First-principles data

According to transition-state theory on r2SCAN+rVV10, the reaction O-H* + HfCp(NMe2)3 → O-Hf(C5H5)(NMe2)2* + HNMe2 (HfCp(NMe2)3 = (cyclopentadienyl)tris(dimethylamido)hafnium) at a full inhibitor layer of bis(dimethylamino)dimethylsilane (bound by SiMe2(NMe2)2 + H* → SiC4H12N* + C2H7N; 2.1 per nm²), less one molecule per cell, on amorphous SiO2 with 4.1×10¹⁴ OH/cm² (A = 1.45 nm², P = 10 Pa) (remark: not checked against measurements; one patch of a glass that a learned potential made; the reference layer relaxed to a lower form; the slab has a lower form; with estimated vibrations) has a log10 of the site-normalised net rate (s⁻¹) at 150 °C, parallel reactions not considered of 4.0, a log10 of the site-normalised net rate (s⁻¹) at 250 °C, parallel reactions not considered of 3.2 and a log10 of the site-normalised net rate (s⁻¹) at 350 °C, parallel reactions not considered of 2.3.